When vacancy-ordered double perovskite SnCs2Cl6 (ε = +2.4% along [001], all other strain components zero) is calculated with MACE-MPA-0 (machine-learned potential), the strain energy is 1.036 meV per atom and the stress along the uniaxial loading direction (positive for tension) is 0.364 GPa.
When InGaTeSe (Ima2) (-1% uniaxial strain along [100]) is calculated with DFT-r2SCAN, the strain energy is 0.575 meV per atom and the stress along the uniaxial loading direction (positive for tension) is -0.638 GPa.
When CsW3Cl9 (P-3) (-0.8% biaxial strain in the (0001) plane) is calculated with DFT-PBEsol, the strain energy is 0.317 meV per atom and the ⟨σ∥⟩ (tension positive) is -0.160 GPa.
When orthorhombic Co3FeY2B4 (C222) (+3.6% strain applied along the [001] axis) is calculated with PET-OMAD-S (machine-learned potential), the strain energy is 13.18 meV per atom and the stress along the uniaxial loading direction (positive for tension) is 10.06 GPa.
We ran MACE-MPA-0 (machine-learned potential) on cubic TiZrSr2O6 (Fm-3m) (ε = -3% along [001], all other strain components zero) and found that its strain energy is 12.82 meV per atom and its stress along the uniaxial loading direction (positive for tension) is -10.77 GPa.
We ran MACE-MPA-0 (machine-learned potential) on orthorhombic CoRu5NbTa (Immm) (-1.5% strain applied along the [100] axis) and found that its strain energy is 2.951 meV per atom and its stress along the uniaxial loading direction (positive for tension) is -4.396 GPa.
When EuZnSiSe4 (Ama2) (+0.5% biaxial strain in the (010) plane) is calculated with PET-OMat-S (machine-learned potential), the strain energy is 0.268 meV per atom and the ⟨σ∥⟩ (tension positive) is 0.308 GPa.
When VW (Cmmm) (+1% biaxial strain in the (001) plane) is calculated with DFT-PBE (remark: doubtful: it includes the strain energy of another functional's geometry), the strain energy is -2.991 meV per atom.